NiCuAl3, (11-20)-oriented film, around 8 angstroms thick, outermost aluminum swapped out for indium / GGA-PBEsol / ⟨dNN⟩: 2.447 angstrom / vertical distance between the top and bottom atoms: 7.953 angstrom / shortest interatomic distance between a substituted site and the remainder of the film: 2.546 angstrom
Hf2SnSe6 (P-31m), 2D sheet, 3 layers thick / HSE06+D3 / ⟨dNN⟩: 2.674 angstrom / vertical distance between the top and bottom atoms: 16.02 angstrom / average interlayer spacing: 6.442 angstrom
Cu2SiS3 (Imm2), (100) surface, 10.9 Å film / HSE / ⟨dNN⟩: 2.160 angstrom / film thickness (nucleus to nucleus): 9.799 angstrom / minimum distance between any two atoms: 2.056 angstrom
BaAgSi, (11-20)-oriented film, film thickness ~11 Å, plane indexed on the ordered lattice, Cu replacing the outermost Ag atoms / GGA-PBEsol / ⟨dNN⟩: 2.687 angstrom / vertical distance between the top and bottom atoms: 8.700 angstrom / shortest interatomic distance between a substituted site and the remainder of the film: 2.277 angstrom
CaZnGe(11-20) surface (P6_3/mmc), 4.2 Å thick film / r²SCAN / ⟨dNN⟩: 2.597 angstrom / film thickness (nucleus to nucleus): 2.060 angstrom / minimum distance between any two atoms: 2.403 angstrom
PtPdCu2, (110)-oriented film, around 8 angstroms thick, outermost copper swapped out for magnesium / GGA-PBEsol / ⟨dNN⟩: 2.575 angstrom / vertical distance between the top and bottom atoms: 7.109 angstrom / shortest interatomic distance between a substituted site and the remainder of the film: 2.622 angstrom
TmCo2B2C(1 0 0) surface (I4/mmm), 3.5 Å thick film / GGA-PBEsol / ⟨dNN⟩: 1.771 angstrom / film thickness (nucleus to nucleus): 1.748 angstrom / minimum distance between any two atoms: 1.462 angstrom
NbNi2Al (P4/mmm), (110) surface, 5.9 Å film / r²SCAN / ⟨dNN⟩: 2.458 angstrom / film thickness (nucleus to nucleus): 4.209 angstrom / minimum distance between any two atoms: 2.343 angstrom
Mg2AgAlSe4(1 0 0) surface (I-42m), 8.9 Å thick film / HSE / ⟨dNN⟩: 2.421 angstrom / film thickness (nucleus to nucleus): 9.213 angstrom / minimum distance between any two atoms: 2.311 angstrom
Mg4ZnGa, (110)-oriented film, around 12 angstroms thick, outermost gallium swapped out for aluminum / GGA-PBEsol / ⟨dNN⟩: 2.843 angstrom / vertical distance between the top and bottom atoms: 9.256 angstrom / shortest interatomic distance between a substituted site and the remainder of the film: 2.893 angstrom
FePd2O6 (P-31m), 2D sheet, 1-layer / r²SCAN+rVV10 / ⟨dNN⟩: 1.960 angstrom / vertical distance between the top and bottom atoms: 1.931 angstrom / unit-cell parameter a: 5.193 angstrom
InAl4PAs4 (Cm), (010) surface, 8.1 Å film / HSE / ⟨dNN⟩: 2.417 angstrom / film thickness (nucleus to nucleus): 6.803 angstrom / minimum distance between any two atoms: 2.321 angstrom
Ca2Zn3(1 0 0) surface (Immm), 6.6 Å thick film / r²SCAN / ⟨dNN⟩: 2.764 angstrom / film thickness (nucleus to nucleus): 4.627 angstrom / minimum distance between any two atoms: 2.403 angstrom
WRhPt(1 0 0) surface (I4mm), 11.0 Å thick film / r²SCAN / ⟨dNN⟩: 2.622 angstrom / film thickness (nucleus to nucleus): 9.497 angstrom / minimum distance between any two atoms: 2.527 angstrom
TiMo2, (110)-oriented film, around 11 angstroms thick, outermost titanium swapped out for niobium / GGA-PBEsol / ⟨dNN⟩: 2.650 angstrom / vertical distance between the top and bottom atoms: 8.798 angstrom / shortest interatomic distance between a substituted site and the remainder of the film: 2.721 angstrom
InSn2(0 0 1) surface (I4/mmm), 14.7 Å thick film / r²SCAN / ⟨dNN⟩: 3.294 angstrom / film thickness (nucleus to nucleus): 12.16 angstrom / minimum distance between any two atoms: 3.294 angstrom
Hg3S2Se(11-20) surface (P3m1), 4.2 Å thick film / r²SCAN / ⟨dNN⟩: 2.498 angstrom / film thickness (nucleus to nucleus): 2.752 angstrom / minimum distance between any two atoms: 2.470 angstrom
Ba6PN2(0 1 0) surface (C2/m), 4.1 Å thick film / r²SCAN / ⟨dNN⟩: 2.539 angstrom / film thickness (nucleus to nucleus): 2.949 angstrom / minimum distance between any two atoms: 2.471 angstrom
Nb3Se4(0001) surface (P6_3/m), 8.6 Å thick film / r²SCAN / ⟨dNN⟩: 2.550 angstrom / film thickness (nucleus to nucleus): 7.465 angstrom / minimum distance between any two atoms: 2.447 angstrom
Mn3Fe2Co2 (R-3m), (11-20) surface, 4.8 Å film / GGA-PBEsol (remark: doubtful) / ⟨dNN⟩: 2.292 angstrom / film thickness (nucleus to nucleus): 3.354 angstrom / minimum distance between any two atoms: 2.274 angstrom
Ba2SrSb2 (P-3m1), (10-11) surface, 12.3 Å film / r²SCAN / ⟨dNN⟩: 3.461 angstrom / film thickness (nucleus to nucleus): 11.15 angstrom / minimum distance between any two atoms: 3.415 angstrom
SrLa4Se5 (I4/mmm), (110) surface, 12.1 Å film / r²SCAN / ⟨dNN⟩: 3.009 angstrom / film thickness (nucleus to nucleus): 9.617 angstrom / minimum distance between any two atoms: 2.934 angstrom
CoAu8 (I4/mmm), (100) surface, 17.4 Å film / r²SCAN (remark: not the ground state) / ⟨dNN⟩: 2.808 angstrom / film thickness (nucleus to nucleus): 15.97 angstrom / minimum distance between any two atoms: 2.713 angstrom
Ta2Nb2CN(11-20) surface (P3m1), 9.3 Å thick film / r²SCAN / ⟨dNN⟩: 2.117 angstrom / film thickness (nucleus to nucleus): 7.684 angstrom / minimum distance between any two atoms: 2.025 angstrom